Simulation summary

Hf₂Ag [#65]
functional: DFT-LDA
density of states N(E) averaged over approximately EF ± 0.4 eV: 1.169 states/eV per atom

MoReS₃Se [#25]
functional: optB88-vdW
density of states N(E) averaged over approximately EF ± 0.4 eV: 0.425 states/eV per atom

CuO (copper(II) oxide), sheet
functional: DFT (PBEsol)
density of states N(E) averaged over approximately EF ± 0.4 eV: 0.455 states/eV per atom
maximum zone-centre vibrational frequency of the computational cell: 607.6 cm⁻¹

Ti₂NbCN₂ [#38], +1% biaxial strain in the (100) plane, other dimensions held
functional: DFT (PBE)
density of states N(E) averaged over approximately EF ± 0.4 eV: 0.395 states/eV per atom